Ga vacancy near the interface of SiO2 on polar GaN, 3.9 Å into the GaN from interface 2, the N face, (000-1), of GaN against SiO2, at a site bonded to 4 N by r²SCAN (remark: one site in one model; a metastable level in HSE06; the defect moves or rebonds away from this site; not converged with the cell's size; the same calculation in HSE06 missed its lab check) → Fermi level position above the GaN VBM where the stable charge state changes between +2 and +1 0.55 eV
near-interface N vacancy in Al2O3/GaN(0001), 1.5 Å into the GaN from interface 1, the Ga face, (0001), of GaN against Al2O3 by HISS (remark: one site in one model; a metastable level in HSE06; the defect moves or rebonds away from this site; includes a wider rearrangement of the stack; a lower state of another sort isn't counted; the same calculation in HSE06 missed its lab check) → Fermi level position above the GaN VBM where the stable charge state changes between +3 and +2 2.59 eV
N vacancy with added H and F near the interface of Si3N4 on the polar faces of GaN, 1.2 Å into the amorphous Si3N4 from interface 1, the Ga face, (0001), of GaN against Si3N4 by HSE (remark: one site in one model; this method missed its lab check) → Fermi level position above the GaN VBM where the stable charge state changes between +3 and +1 1.44 eV